First-principles data

Calculations on a wurtzite ZnO (0001) slab model (space group P63mc, 7 cation layers, no substrate) (2 × 2, OH⁻ and H⁺ adsorbed on the positive and negative faces respectively, 2 of each per cell, 1 Mg for Zn per 36 Å² cell in the outermost cation layer on the negative side) with r2SCAN+rVV10 (remark: not checked against measurements) yield a solution energy (taking up rock-salt MgO and giving off wurtzite ZnO) of 0.240 eV per Mg.
Calculations on free-standing α-Al2O3 in the corundum structure (R-3c, (01-12) slab, thickness = 8 cation layers) (hkl for a, b, c = 4.8, 4.8, 13.0 Å, (2×2) lateral supercell, no adsorbates, 2 Mg_Al and 1 V_O in each 97 Å² surface cell, dopants in the first subsurface cation layer) with PBEsol on r2SCAN+rVV10 geometries (remark: not checked against measurements; includes a move of the O vacancy to the surface) yield a solution energy (taking up rock-salt MgO and giving off corundum) of 0.697 eV per Mg and a change in vacuum-level discontinuity on dopant incorporation (surface near the dopants minus remote surface) of -0.18 eV.
With PBEsol on r2SCAN+rVV10 geometries, we obtain for a free-standing (-111) film of 6 cation layers cut from monoclinic (P21/c) HfO2 (bare, doped with 1 Mg for Hf and 1 O vacancy per 44 Å² cell, dopants in the second cation layer) (remark: not checked against measurements; includes a move of the O vacancy to the surface) a Mg dopant solution energy vs. rock-salt MgO taken in and monoclinic HfO2 expelled of 1.297 eV per Mg and a change in vacuum-level discontinuity on dopant incorporation (surface near the dopants minus remote surface) of -0.71 eV.